Calculated properties

[r2SCAN] L11 PdAg in R3̄m: elongation of the equilibrium crystal habit = 1.04, particle flatness (Wulff model) = 1, average surface energy γ_avg of the Wulff particle = 1.30 J/m2, formation energy of a 5 nm nanoparticle = 0.090 eV per atom, sphericity (Wulff construction) = 0.93
[r2SCAN] monoclinic Zr₅O₂ in C2/c: elongation of the equilibrium crystal habit = 1.06, particle flatness (Wulff model) = 1.029, percentage of total facet area from the dominant form in the equilibrium morphology = 23 %, average surface energy γ_avg of the Wulff particle = 1.82 J/m2, formation energy of a 5 nm nanoparticle = -1.468 eV per atom, sphericity (Wulff construction) = 0.95
[r2SCAN] tetragonal Sc₄Sn₂C in I4/mmm: elongation of the equilibrium crystal habit = 1, particle flatness (Wulff model) = 1.966, percentage of total facet area from the dominant form in the equilibrium morphology = 52 %, average surface energy γ_avg of the Wulff particle = 1.06 J/m2, formation energy of a 5 nm nanoparticle = -0.647 eV per atom, sphericity (Wulff construction) = 0.81
[r2SCAN] triclinic VS₂I₂ in P1̄: elongation of the equilibrium crystal habit = 1.544